First-principles data

## pseudomorphic Nb_2ML/W(110) surface
r2SCAN+rVV10 results
remark: the added element's arrangement is assumed
d-band centre of top-layer Nb with respect to E_F: 0.98 eV